Computed values

Compound; Symmetry; Case; Functional; Result
Cu4InMn(10-10); P63mc; 12.7 Å thick; optPBE-vdW; "N(E) within ~0.2 eV of E_F 0.413 states/eV per atom; spin polarization P close to the Fermi level -15.21 %; maximum atom-resolved spin moment 3.849 μB"
VCo3; Pm-3m; -; PBEsol+SOC; N(E) within ~0.2 eV of E_F 0.878 states/eV per atom
AgAl3(110); P4/nmm; 4.1 Å thick; GGA-PBEsol; N(E) within ~0.2 eV of E_F 0.464 states/eV per atom
GaNi2Sc3(110); P4/mmm; 11.2 Å thick; GGA-PBEsol; N(E) within ~0.2 eV of E_F 0.767 states/eV per atom
CoIr2Zn; -; (110) film, t ≈ 8 Å, outermost Co atoms replaced with Fe; N12; "N(E) within ~0.2 eV of E_F 1.077 states/eV per atom; spin polarization P close to the Fermi level -19.59 %; maximum atom-resolved spin moment 2.549 μB"
CuHfSc2; P4/mmm; -; WC; "N(E) within ~0.2 eV of E_F 1.106 states/eV per atom; average v_F 2.652 10⁵ m/s"
SrMg2Zn2; I4/mmm; -; r²SCAN; N(E) within ~0.2 eV of E_F 0.575 states/eV per atom
ScFeGe; I4/mmm; (100) surface, 7.8 Å film; GGA-PBEsol; "N(E) within ~0.2 eV of E_F 1.015 states/eV per atom; spin polarization P close to the Fermi level -53.29 %; maximum atom-resolved spin moment 1.591 μB"